Simulation summary

1. Nb4Ta4Ti (I4/mmm, no. 139): r2SCAN total magnetic moment per atom 0.0 μB per atom